We ran a photodiode's simulation (drift-diffusion, with HSE06's gap and AMSET on r2SCAN's bands) on yttrium scandium nitride (Y2ScN3) (P-3m1, no. 164) and found that its quantum efficiency at 355 nm is 100 %. When molybdenum diselenide (MoSe2) (R3m, no. 160) is calculated with full matrix elements in PBEsol, on HSE06's bands, the hole mobility from full matrix elements is 230 cm²/(V s). When zirconium dioxide (ZrO2) (P-43m, no. 215) is calculated with DFT (r2SCAN), the energy of formation is -3.70 eV/atom. Experimentally, ZrO2 (phase not stated) has a formation enthalpy of -1097.5 kJ/mol (single crystal, 298.15 K, combustion calorimetry). When the Mn-Co-Ga compound MnCo4Ga5 (P4/mmm, no. 123) (j: 0.2, double counting: fixed, bands: r2scan, kelvin: 600) is calculated with r2SCAN+DMFT at 600 K with J = 0.2 eV and a fixed double counting (remark: with mostly assumed scattering), the paramagnet's electronic thermal conductivity at 600 K by DMFT is 26.5 W/(m K).